Computed values

| compound | symmetry | system | functional | remark | result |
|---|---|---|---|---|---|
| zeta-Mn2N | - | dilute Cu impurity | r2SCAN | it replaces Mn; with a chemical potential of -0.04 eV for the replaced atom | solution enthalpy referenced to the pure solute element 1.19 eV |
| bixbyite Dy2O3 | - | dysprosium-site antimony (SbDy), site 8a: 0 0 0 | r2SCAN with HSE06 band edges | - | spectral width of the emission at room temperature (e⁻ capture, initial q = +1) 0.65 eV |
| triclinic Na4PbO4 (sodium lead oxide) | P-1 | native sodium interstitial (Na_i), at the allowed chemical potentials that minimize its formation energy | r2SCAN with HSE06 band edges | further charges may be stable | formation energy (E_F = E_g/2) -0.21 eV |
| tetragonal CdBeTe2 (cadmium beryllium telluride) | I-42d | beryllium-site aluminum (AlBe) | DD-RSH-CAM | - | E(−/+) - E_VBM 2.45 eV; E_CBM - E(−/+) 0.56 eV |
| monoclinic CuZnGaSe3 (copper zinc gallium selenide) | Cm | hydrogen at an interstitial site (H_i), at the allowed chemical potentials that minimize its formation energy | r2SCAN with HSE06 band edges | - | formation energy (charge +1, Fermi level at VBM) 1.16 eV; formation energy (charge 0, Fermi level at VBM) 2.28 eV; formation energy (charge -1, Fermi level at VBM) 2.84 eV |
| tetragonal AgZn2InTe4 (silver zinc indium telluride) | I-42m | (110) surface, outermost layer Zn2Te2, subsurface AgInTe2, from the bulk band edges | r2SCAN+rVV10 | - | CBM depth below vacuum 4.27 eV |
| monoclinic SrPTe3 | P2_1/c | phosphorus-site sulfur (SP) | r2SCAN+rVV10 with HSE06 band edges | - | E(−/+) - E_VBM 1.13 eV; E_CBM - E(−/+) 0.72 eV; E(2−/−) - E_VBM 1.59 eV; E_CBM - E(2−/−) 0.26 eV; E(3−/2−) - E_VBM 1.78 eV; E_CBM - E(3−/2−) 0.07 eV |
| Ag1.125Cu1.875PS4 | Pmn2_1 | disordered solid solution | r2SCAN | - | volume per atom 18.7 Å³ per atom |
| cubic Nb-Mn-Rh compound Nb6MnRh | Pm-3 | (110) surface, outermost layer half a plane of Nb, subsurface 2 Nb and MnRh | r2SCAN | - | surface energy γ 2.80 J m⁻² |
| Ba2Ag4In3Sn | P-4m2 | (100) surface, ending in BaAg2In2 over BaAg2InSn | r2SCAN | - | work function 3.53 eV |
| monoclinic ordered Ca3SbAs0.5P0.5 | P2_1/c | arsenic vacancy (VAs) | r2SCAN+rVV10 with HSE06 band edges | - | number of unpaired spins in charge state +2 1; number of unpaired spins in charge state +1 0.00; number of unpaired spins in charge state 0 1 |
| monoclinic CaGeBr4 | C2 | - | r2SCAN+rVV10 | - | area-normalized exfoliation energy 11.0 meV Å⁻²; E_exf 54 meV/atom; ionization potential (IP) of the isolated layer 6.79 eV; electron affinity of an isolated layer 3.48 eV |
| PtIn6Ge2O9 | Fm-3m | Ge vacancy, in the growth that favours it most | r2SCAN with HSE06 band edges | further charges may be stable | formation energy (E_F = E_g/2) 4.93 eV |
| rhombohedral SrZr4(AsO4)6 | R-3 | strontium-site neodymium (NdSr), at the allowed chemical potentials that minimize its formation energy | r2SCAN with HSE06 band edges | - | formation energy (E_F = E_g/2) 1.14 eV |
| rutile SnO2 | - | niobium–vacancy defect pair (NbSn–VO) | PBE0 | - | E(+/3+) - E_VBM 2.66 eV |
| TaN | P-62m | dilute Ti solute on Ta's site | r2SCAN | with a chemical potential of -1.69 eV for the replaced atom | solution enthalpy referenced to the pure solute element -3.07 eV |
| alpha-Al2O3 | R-3c | F on O's site next to La on Al's site | HSE06 | - | E(+/2+) - E_VBM 0.49 eV; E_CBM - E(+/2+) 7.62 eV; E(−/+) - E_VBM 6.96 eV; E_CBM - E(−/+) 1.15 eV |
| monoclinic GeIrSe4 | C2/m | - | r2SCAN+rVV10 | - | area-normalized exfoliation energy 25.3 meV Å⁻²; E_exf 98 meV/atom; exfoliation energy for a more favorable stacking order 31.8 meV Å⁻²; monolayer density of states at the Fermi level 0.76 per eV per atom; work function of the layer 5.90 eV |
| monoclinic ordered Mg0.125Zn0.875O | Cm | magnesium-site lithium (LiMg), at the allowed chemical potentials that minimize its formation energy | r2SCAN with HSE06 band edges | further charges may be stable | formation energy (charge +1, Fermi level at VBM) 2.07 eV; formation energy (charge 0, Fermi level at VBM) 1.51 eV; formation energy (charge -1, Fermi level at VBM) 2.08 eV |
| cubic Ca6HfO8 (calcium hafnium oxide) | Fm-3m | hafnium-site cobalt (CoHf) | r2SCAN with HSE06 band edges | further charges may be stable | zero-phonon energy for electron capture at a centre of charge 0 3.28 eV; structural relaxation energy after a defect of charge 0 captures an electron 0.80 eV; average phonon energy for electron capture in charge state 0 64 meV; Huang–Rhys factor (lower bound) for electron capture in the 0 charge state 12.3; configuration-coordinate crossing-point barrier for electron capture by the 0 charge state 1.94 eV; emission maximum assuming radiative electron capture by a center of charge 0 2.48 eV |
| HfZrO4 | Pc | Al on Hf's site next to Al on Hf's site, an ordered alloy | HSE06 | - | association energy for Fermi level in the middle of the gap (isolated defects minus complex) 0.13 eV; association energy for Fermi level at the conduction band minimum (isolated defects minus complex) 0.13 eV |
| orthorhombic ScGe (scandium germanide) | Cmcm | neutral scandium vacancy (VSc), in the scandium-rich limit | r2SCAN | - | formation energy of the unrelaxed defect 3.11 eV; change in total magnetization 0.0 Bohr magnetons |
| monoclinic ZrO2 | P2_1/c | fluorine–yttrium defect pair (FO–YZr) | r2SCAN | - | E(d = 3.61 Å) − E(nearest pair) for q = 0 (lowest found) 0.26 eV; E(d = 3.75 Å) − E(nearest pair) for q = 0 (lowest found) 0.29 eV; E(d = 3.96 Å) − E(nearest pair) for q = 0 (lowest found) 0.26 eV; E(d = 4.31 Å) − E(nearest pair) for q = 0 (lowest found) 0.29 eV; E(d = 4.57 Å) − E(nearest pair) for q = 0 (lowest found) 0.28 eV; E(d = 4.81 Å) − E(nearest pair) for q = 0 (lowest found) 0.26 eV |
| tetragonal HfSiO4 | I4_1/amd | fluorine–yttrium defect pair (FO–YHf) | HSE06 | the host may rearrange around F_O–Y_Hf(-2) | M_tot (q = -2) 0 Bohr magnetons |